First-principles data

carbon (C) (P6_3/mmc) (graphitic lattice, [2-1-10] shear loading on (0001), otherwise stress-free) was studied in r2SCAN+rVV10, where its length of the most stretched C–C bond at 0% shear strain equals 1.417 angstrom, its length of the most stretched C–C bond at 1.4% shear strain equals 1.417 angstrom, its length of the most stretched C–C bond at 3.5% shear strain equals 1.417 angstrom, its length of the most stretched C–C bond at 7% shear strain equals 1.417 angstrom, its length of the most stretched C–C bond at 8.8% shear strain equals 1.417 angstrom and its length of the most stretched C–C bond at 10.1% shear strain equals 1.417 angstrom.